Computed values

[G₀W₀@r²SCAN] Ca1 Li2 O2 (P-3m1, trigonal), gap: G0W0, wavelength: 193, thickness: 500: computed band gap by G0W0 to which the spectrum is moved = 7.72 eV
[r²SCAN+rVV10] Ruddlesden–Popper K2NiF4: largest atomic moment = 1.68 μB, magnetisation = 0.00 T, lead of parallel spins over the best other order = -83 meV per magnetic atom [experimental value: ordered moment = 2 μB (K2NiF4 type, for Ni)]
[r²SCAN+rVV10] Zr3SnB (Pm-3m), (110) surface: work function = 2.72 eV
[our DFT code (r²SCAN)] nitrogen-doped ZnSe with a dopant concentration of 10^20.7 cm⁻³, grown at 600 °C with anion share 0 and a hydrogen partial pressure of 10^0 bar: log10 of the holes per cm³ = 17.82, log10 of the solubility per cm³ = 19.48, supersaturation = 0.213 eV
[DFT (PBE)] F–Si–O–Si(NH)(O)–NH2 dimers at −1% strain: strain and crowding energy = 0.83 eV per dimer, ionisation energy = 4.05 eV
[DFT (r2SCAN)] Ca3 Na2 S4 (R-3m, rhombohedral): volume = 22.8 Å³/atom
[r²SCAN+rVV10] Cu1 O1 Se1 Y1 (102) (P4/nmm, tetragonal): ionization potential = 4.01 eV
[DFT (PBEsol)] ThRhSb2 (P4/nmm): computed band gap = 0.00 eV
[DFT (r2SCAN)] Bi2 O6 Sr1 (P-31m, trigonal), neutral O vacancy (VO): change of the net moment by a vacancy = 0.00 μB
[DFT (r2SCAN)] Ca3 In2 Ni7 (0001) (R3m, rhombohedral), spin polarization neglected: surface energy = 0.97 J/m2
[VASP (PBEsol with hybrid band edges)] Ge, doped with 10^20.15 cm⁻³ Ga, grown at 900 °C: log10 of the holes per cm³ = 20.15, log10 of the compensating charge per cm³ = 13.8, supersaturation = -0.376 eV
[r²SCAN+U] Fe1 O3 Y1 (P63/mmc, hexagonal): formation energy = -2.83 eV/atom